First-principles data

Q: What does r²SCAN+rVV10 give for the antipolar Pbca phase of Hf₀.₅Zr₀.₅O₂ with Ga substituted on 12.5% of the cation sites and 3.12% of the O sites vacant for charge compensation (clamped to the polar phase's (001) plane at +2% biaxial strain, in its own lowest orientation, one quasi-random Hf14Zr14Ga4O62 cell)?
A: The CN_eff(O) is 3.3 and the mean O bond length is 2.127 angstrom.